Task: estimate the optB88-vdW//rev-vdW-DF2 result for HCOOH* → CHOH* + O* on Ru(10-11) (remark: the same calculation in rev-vdW-DF2 missed its lab check).
Answer: transition-state energy relative to the adsorbed reactant 0.56 eV and saddle-point energy with respect to the gaseous reactant -0.51 eV

Q: What does rev-vdW-DF2//r2SCAN+rVV10 give for the etch step (*O)2SiCl2 + HCl(g) → (*O)SiCl3 + *OH (HCl breaking the Si-O back bond; once the site has reacted with 1 HCl) on OH-functionalized amorphous SiO2 at 4.1 OH/nm² (Si site with initial bond lengths Si-O 1.60, 1.61 Å and Si-Cl 2.03, 2.04 Å, breaking the 1.61 Å bond, 1.45 nm² cell) (remark: not checked against measurements; one patch of a glass that a learned potential made; one site of one small amorphous model; the surface is metastable, as it has a lower form)?
A: The reactant adsorption energy (negative if bound) is -0.40 eV and the reaction energy from separated reactants to product is -0.18 eV.

Task: estimate the optB88-vdW//rev-vdW-DF2 result for the reaction Ti(N(CH3)2)2(HCl)(NH)Cl* → Ti(N(CH3)2)2(NH)Cl* + HCl* on N/Ti-terminated TiN(100) (remark: the same calculation in rev-vdW-DF2 missed its lab check; freeing the products takes more than this barrier; only an estimate, as no saddle converged; a reactant or product has no intact minimum).
Answer: transition-state energy relative to the adsorbed reactant 0.21 eV

Q: What does r2SCAN give for a Zn atom (bonded to 5 O at 2.05 to 2.10 Å) in amorphous phase of In-Ga-Zn-O with 1:1:2 cation stoichiometry (defect-free, melt-quenched sample 6) (remark: such values missed their lab check; a learned potential made the glass)?
A: The ⁶⁷Zn NQCC (C_Q) is 18.9 MHz and the quadrupolar asymmetry is 0.09.

Task: estimate the r2SCAN result for an In atom (bonded to 6 O at 2.10 to 2.21 Å) in amorphous phase of In-Ga-Zn-O with 4:2:3 cation stoichiometry (defect-free, melt-quenched sample 4) (remark: such values missed their lab check, which had only other elements; a learned potential made the glass).
Answer: ¹¹⁵In nuclear quadrupole coupling constant (C_Q) 116 MHz and quadrupolar asymmetry 0.58

Q: What does r2SCAN on PBEsol geometries give for randomly placed Cl atoms on N sites in W2N (I41/amd) (3.1 per 100 lattice sites, or 9% of the N sites) (remark: a cell changed shape, which a film might not allow)?
A: The approximate relative contribution of tungsten to the PDOS at EF is 94 %, the approximate relative contribution of nitrogen to the PDOS at EF is 5 % and the approximate relative contribution of chlorine to the PDOS at EF is 0.0 %.

Task: estimate the transition-state theory on r2SCAN+rVV10 result for the reaction C2H5S2* + H* → ethanedithiol at a full inhibitor layer of 1,2-ethanedithiol (bound by ethanedithiol + OH* → C2H5S2* + H2O; 2.7 per nm²) on amorphous Al2O3 with 7.2 OH per nm² (1.11 nm² cell) (remark: this method missed its lab check on layers' densities and losses; one patch of a glass that a learned potential made; the reference surface relaxed to a lower form; the slab has a lower form).
Answer: log10 of the rate coefficient for desorption of the gaseous product in s⁻¹ at 250 °C 8.0

Q: What does rev-vdW-DF2 give for an ordered monolayer of the sulfonic acid C4H10O3S (R-SO3H → RSO3* + H*, R = butyl, H* on a surface anion) on bare Cu2O(111) surface (3-molecule cell, 4.84 molecules/nm²) (remark: not checked against measurements; a non-stoichiometric surface may be more stable; not every molecule is bonded to the surface; protons moved, so the layer isn't quite the equation's product; includes a rearrangement of the surface)?
A: The average reaction energy per adsorbate (uncoated surface and gas as reference, negative = favourable) is -1.83 eV and the area-normalized reaction energy with respect to the uncoated substrate and the vapor (negative values favorable) is -8.9 eV/nm².